Calculated properties

Compound  Symmetry  System  Functional  Remark  Result
rutile MgF2  P42/mnm  vanadium (V, which isn't a vacancy) on Mg's site  DD-RSH-CAM  -  distance from the V atom to its nearest neighbour, F (charge 0) 2.06 Å; displacement of the V atom from the lattice site (charge 0) 0.00 Å
breaking of the Zr-O bond in a cluster model of ZrO2, Zr(OH)F2-OZr(OH)3, on reaction with HF in the aqueous phase  -  3 further explicit waters, etchant at 1 mol/L, a path on which the metal first binds the new group  LC-ωPBE-D3(BJ)/SMD//B3LYP-D4  this method missed its lab check; the metal has fewer neighbors than in many solids, so may react far more easily than its film; the metal may hold too few waters; ωB97M-V's barriers on metals are below measured ones; forms with a further bridge, which can be much lower, were left out  Gibbs energy barrier at 25 °C (largest rise from the reactants or any minimum reached first) 55.1 kJ/mol; log10 of the Eyring rate per bond in s⁻¹ (25 °C, 1 mol/L of etchant) 3.1
3C-SiC  F-43m, cubic  complex of a hydrogen interstitial and a carbon antisite on the silicon site, 3C polytype, charge 0, spin 1/2, about C3v symmetry, nucleus: C with 4 Si at 1.88 to 1.89 Å, 4.37 Å from the atom with the most spin, mean of 3 alike  HSE06  -  principal ¹³C hyperfine value (smallest in size) 21.6 MHz; principal ¹³C hyperfine value (middle in size) 21.6 MHz; principal ¹³C hyperfine value (largest in size) 25.2 MHz; core-polarization part of the isotropic ¹³C hyperfine coupling -0.68 MHz
WOCl4 adsorbed on the O-precovered (12.1 nm⁻²), Si-terminated (112) surface of tetragonal WSi2  -  1.24 nm² cell  optB88-vdW//rev-vdW-DF2  the same calculation in rev-vdW-DF2 missed its lab check on clean surfaces; the surface itself rearranges; it may split as it lands; an adsorbed state may be short-lived; may include a further rebuilding of the surface; the clean surface was searched harder than the layer; it binds differently on the clean surface  change in adsorption energy from the clean surface (positive if weaker) 0.80 eV
α-Ga2O3  R-3c  interstitial Ni, charge +2, 2 unpaired electrons, no free-carrier scattering, 1e20 defects/cm³, averaged over directions  r2SCAN + T-matrix and Boltzmann transport  this method missed its lab check on dopants that give free carriers; the defect's scattering is probably a little low; leaves out scattering by the defect's spin or reorientation  reduction of the lattice thermal conductivity at 300 K 18 %; added thermal resistivity at 300 K 13 m K/kW
Ru growth on Ru(10-11) by thermal ALD with sequential pulses of Ru(η6-ethylbenzene)(η4-1,3-cyclohexadiene) and CH3OH  -  doses: 10 Pa for 2 s then 100 Pa for 10 s, with 5 s purges, PhEt: ethylbenzene, chd: 1,3-cyclohexadiene  a mean-field microkinetic model on rev-vdW-DF2 (worse than guessing on published processes)  this model missed its lab check; the model has no sink for the precursor's carbon, so any that stays limits growth; no growth of Ru, with solid C favoured; that may be false, as this functional puts deposition too far uphill  net Ru growth per cycle (100 °C) 0.00 atoms/nm²; net Ru growth per cycle (200 °C) 0.00 atoms/nm²; net Ru growth per cycle (300 °C) 0.00 atoms/nm²; net Ru growth per cycle (400 °C) 0.0059 atoms/nm²
reaction Al(iPr-amd)I2* → AlI2* + iPr-amd* on Al-terminated Ni2Al3(10-11)  -  iPr-amd: N,N'-diisopropylacetamidinate  r2SCAN+rVV10//rev-vdW-DF2  this method puts whole depositions too far uphill  reaction energy (each species adsorbed separately) -0.33 eV
amorphous Si2N2O with 1.7 NH2, 3.4 OH and 3.4 NH per nm²  -  etch step (*NH)2(*O)SiF + H2O(g) → (*NH)2SiF(OH) + *OH (H2O breaking the Si-O back bond), at the Si that starts bonded to F at 1.59, O at 1.64, N at 1.69 and N at 1.71 Å, whose 1.64 Å bond breaks, 1.18 nm² cell  r2SCAN+rVV10  not checked against measurements; one patch of a glass that a learned potential made; one site of one small amorphous model; the surface is metastable, as it has a lower form  adsorption energy before reaction (negative if bound) -0.59 eV
a single B adatom on Cu(110)  -  -  transition-state theory on r2SCAN+rVV10  this method missed its lab check on barriers; the adatom is metastable, as it's lower once it enters or rearranges the surface  rate per path of hopping in the easiest direction (25 °C) 1.6e+09 s⁻¹; rate per path of hopping in the easiest direction (100 °C) 9.2e+09 s⁻¹; rate per path of hopping in the easiest direction (250 °C) 6.6e+10 s⁻¹; rate per path of hopping in the easiest direction (400 °C) 2e+11 s⁻¹
the reaction SiH3Cl* → SiH3* + Cl* on Si-terminated MnP-type RhSi(011) (axes b < a < c) precovered with 8.8 Cl per nm²  -  1.58 nm² cell  RPBE//rev-vdW-DF2  it binds differently on the clean surface; the clean surface's value is doubtful  energy of the transition state less that on the clean surface, both relative to the gas 2.76 eV
O interstitial close to the Si(001)/Si2N2O interface  -  0.6 Å into the Si from interface 2, bonded to 2 Si at charge 0, bonded to 2 Si at charge -2  HSE06  one site in one model; its rebonding leaves an atom further out short of a bond; the defect moves or rebonds away from this site; this method missed its lab check  effective correlation energy U (charge -1) -4.32 eV
bare anatase TiO2(101)  -  surface Ti atom (bonded to 5 O, and to O of the adsorbate; 0.7 Å below the adsorbate-free surface's top heavy atom) beside intact adsorbed CF3COOH, coverage 0.86 per nm²  r2SCAN ΔSCF on r2SCAN+rVV10 geometries  its lab check passed, but had no case like this; its calibration, in a metal, may not carry over; less sure for a transition metal in a compound  core-level Ti 2p3/2 binding energy (from the vacuum level of the adsorbate-free surface, calibrated to one measured line) 463.51 eV